First-principles data

Calculations on CaZn [Pnma] with r²SCAN yield a mean atomic volume of 26 Å³ per atom. With r²SCAN, we obtain for orthorhombic TiMo3 [Immm] (remark: metallic, and in good metals electrons carry most of the heat) an electronic thermal conductivity from the Wiedemann–Franz law at 300 K of 82 W m-1 K-1, a ratio of bulk to shear moduli (K/G) of 2.62, a v_l of 6.18 km s⁻¹, a sound velocity v_T (shear mode) of 3.11 km s⁻¹, an average speed of sound of 3.49 km s⁻¹, a Debye characteristic temperature of 415 K and a minimum lattice thermal conductivity of 1.1 W m-1 K-1. With r²SCAN, we obtain for orthorhombic Ba3Mg4Zn4 [Immm] a plasma energy of 3.22 eV, an RMS Fermi velocity of 3.96 ×10⁵ m/s, a product of resistivity and mean free path of 20.5 ×10⁻¹⁶ Ω m², a lowest plasma frequency ω_p of 2.94 eV, a plasma frequency along the direction where it is highest of 3.68 eV and a best-axis ρλ of 15.7 ×10⁻¹⁶ Ω m². With r²SCAN+rVV10 shifted to the HSE06 gap, we obtain for monoclinic C10H6CuN4O4 [P2_1/c] a RI at 589 nm (28° from the c axis) of 1.53, a refractive index n along [010] at λ = 589 nm of 1.95 and a n (λ = 589 nm, E at 29° to a) of 2.03.